[PBE+D3] β-NaFeO2-type ZnGeN2(100) surface, film thickness 5.5 Å (remark: doubtful: it includes the strain energy of another functional's geometry): surface formation energy = 1.90 J m⁻²
[WC] HfPdBi (space group I4mm), (110) surface, 14.3 Å film (remark: doubtful: it includes the strain energy of another functional's geometry): surface formation energy = 1.18 J m⁻²
[MACE-MPA-0 (machine-learned potential)] Al2AsN (space group Cm), (010) surface, 5.4 Å film: surface formation energy = 0.71 J m⁻²
[DFT (LDA)] rhombohedral AlGaNP(11-20) surface (space group R3m), film thickness 7.1 Å: surface formation energy = 0.72 J m⁻²
[DFT (LDA)] MoPt (space group Pmma), (001) surface, 19.6 Å film: surface formation energy = 2.63 J m⁻²
[DFT-PBE] tetragonal LuYN2(110) surface (space group P4/mmm), film thickness 4.7 Å (remark: doubtful: it includes the strain energy of another functional's geometry): surface formation energy = 0.95 J m⁻²
[PET-OMat-S+D3(BJ) (machine-learned potential)] rock-salt KCl (space group Fm-3m), (110) surface, 8.8 Å film: surface formation energy = 0.36 J m⁻² [measured: KCl (Fm-3m): surface energy = 0.11 J/m² (298 K)]
[DFT (r2SCAN)] tetragonal In4CuAg(100) surface (space group I422), film thickness 13.7 Å (remark: doubtful: it includes the strain energy of another functional's geometry): surface formation energy = 0.59 J m⁻²
[PET-OMat-S (machine-learned potential)] orthorhombic Co2PtSi6(001) surface (space group Immm), film thickness 22.8 Å: surface formation energy = 1.64 J m⁻²
[DFT-PBE] trigonal Al3NiCoAg(11-20) surface (space group P3m1), film thickness 6.3 Å: surface formation energy = 1.28 J m⁻²
[DFT (LDA)] rhombohedral SbAs(11-20) surface (space group R3m), film thickness 6.1 Å (remark: doubtful: it includes the strain energy of another functional's geometry): surface formation energy = 0.73 J m⁻²
[PET-MAD-S 1.6 (machine-learned potential)] TiS2 (space group Pca21), (010) surface, 11.8 Å film: surface formation energy = 0.26 J m⁻²